First-principles data

* Bi2CN2O2 [P63/mmc]: DFT-PBEsol (remark: without LO-TO splitting) highest-frequency Γ mode without LO–TO splitting 2173 cm⁻¹
* La3Ag2NiGa2Sn [Cm, monoclinic]: MACE-MPA-0 (machine-learned potential) G_Hill 26.98 GPa, E_VRH 70.22 GPa, highest zone-center phonon frequency of the computed cell 165.4 cm⁻¹, total energy with respect to the Amm2-ordered phase 0.998 meV/atom, Poisson's ratio (Hill) 0.301, longitudinal wave velocity of the polycrystalline aggregate 3.567 km s⁻¹
* RuGa2 [Fddd, orthorhombic], +1% biaxial strain in the (001) plane, other dimensions held: QSGW calculated minimum vertical band gap 1.588 eV
* C6H2Ga2Cl2O4 [P-1, triclinic], -0.8% uniaxial strain along [100]: HSE06+D3 distance from Cl to its farthest first-shell neighbor 2.122 Å, average strain perpendicular to the loading direction 0.460 %
* CaV4O10 [Pmm2, orthorhombic], no spin: DFT-r2SCAN calculated band gap 0.00 eV
* In2Ga2Al3Sb7 [R3m]: PET-MAD-S 1.6 (machine-learned potential) lowest zone-centre optic mode frequency (negative when imaginary) 24.20 cm⁻¹
* Y2SnGeO7 [Cm, monoclinic]: MACE-MPA-0 (machine-learned potential) G_Hill 34.73 GPa, E_VRH 92.95 GPa, Poisson's ratio (Hill) 0.338, longitudinal wave velocity of the polycrystalline aggregate 5.481 km s⁻¹, transverse acoustic velocity vT in polycrystalline form 2.710 km s⁻¹, elastic-constant Debye temperature TD 364.4 K
* ordered In0.75Ga0.25TaO4 [C2, monoclinic]: DFT-PBEsol calculated minimum vertical band gap 3.744 eV
* CsScSSe [R3m, rhombohedral]: DFT-PBEsol static dielectric constant ε0 15.8
* NbHfSTe3 [P3m1, trigonal]: rVV10 density of states within about 0.2 eV of the Fermi energy 0.731 states/eV per atom
* Ag2AuSn4 [C2/m, monoclinic]: DFT-r2SCAN elastic-constant Debye temperature TD 157.4 K
* B-Ta2O5: WC mh* (harmonic average over directions) 3.785 m0
* GaNbO4 [C2/m], +1.5% uniaxial strain along [100]: DFT-HSE06 calculated band gap 5.22 eV
* HfSe [Cmcm, orthorhombic]: DFT-PBEsol formation energy from the elements -1.20 eV/atom
* Au2CdGeTe4 [Fmm2, orthorhombic]: DFT (LDA) density of states within about 0.4 eV of the Fermi energy 0.250 states/eV per atom
* InGa2TeSe2, sheet, +3% uniaxial strain in its plane, at right angles to a shortest lattice vector: HSE06@PBE calculated minimum vertical band gap 1.685 eV
* La5As4Bi [R-3m, rhombohedral]: DFT-r2SCAN average volume per atom 31.0 Å^3/atom
* LaSn [Pm-3m]: HSEsol+SOC calculated band gap 0.00 eV
* CuCN [P6mm, hexagonal], +2.4% biaxial strain in the (11-20) plane: DFT-r2SCAN (remark: doubtful) E_strained − E_unstrained 16.62 meV/atom
* NiAs-type BaO [P63/mmc], at 12 GPa: GLLB-SC calculated minimum vertical band gap 4.948 eV; vs experiment: BaO (NaCl type, Fm-3m) at ambient pressure: smallest direct gap = 3.98 eV (single crystal, 2 K, direct gap at X point)
* Hf2TiRu [P4/mmm, tetragonal]: DFT-r2SCAN density of states within about 0.2 eV of the Fermi energy 1.181 states/eV per atom, Fermi-surface average of vF 3.029 10⁵ m/s
* Ga4SiC4 [P63mc], +0.75% biaxial strain in the (0001) plane: DFT-r2SCAN mh* (harmonic average over directions) 0.472 m0, mean in-plane normal stress in the tension-positive convention 3.325 GPa
* In2GaBP4 [Aem2, orthorhombic]: DFT-PBEsol calculated band gap 0.45 eV
* CaNiO2 [Pmmn, orthorhombic], at 2 GPa: OFR2 net spin moment 0.50 Bohr magnetons per atom